DFT results

Within r2SCAN, F₅TlZr (P2₁/c, #14) is found to have a calculated slope of the minimum direct gap vs. ln(V/V_0) of 0.73 eV and a bulk modulus B of 46.1 GPa.
Bi₂O₆SnSr (R3, #146) was studied in r2SCAN, where its calculated slope of the minimum direct gap vs. ln(V/V_0) equals 0.30 eV and its bulk modulus B equals 67.3 GPa.
C₁₅H₁₂BrNO (P2₁, #4) was studied in r²SCAN+rVV10, where its calculated slope of the minimum direct gap vs. ln(V/V_0) equals 0.85 eV and its bulk modulus B equals 12.1 GPa.
Within r2SCAN, Bi₂(SO₄)₃ (bismuth sulphate) (P2₁/c, #14) is found to have a calculated slope of the minimum direct gap vs. ln(V/V_0) of -0.04 eV and a bulk modulus B of 22.5 GPa.